First-principles data

HSE gives the N_C–H complex near the interface between SiO$_2$ and the polar faces of 4H-SiC (d = 3.9 Å into 4H-SiC, interface 1: SiO$_2$/Si-face 4H-SiC(0001)) (remark: one site in one model; the passivant doesn't stay bonded at the defect; its depth differs with its charge; not checked against measurements) a binding energy (positive if bound) relative to a free H atom (Fermi level at the VBM of 4H-SiC) of 1.32 eV.